First-principles data

We ran RPA@r2SCAN on tetragonal ScZrBi (P4/nmm) (remark: doubtful: it includes the strain energy of another functional's geometry) and found that its formation energy is -0.58 eV per atom.
We ran SevenNet-l3i5 (machine-learned potential) on cubic Fe8Co4GaGe3 (P-43m) and found that its formation energy is -0.18 eV per atom.
We ran MACE-MPA-0 (machine-learned potential) on monoclinic Tl4IrS4 (C2/m) and found that its formation energy is -0.21 eV per atom.
When ScRhH6 (R-3m) is calculated with DFT (r2SCAN), the formation energy is -0.29 eV per atom.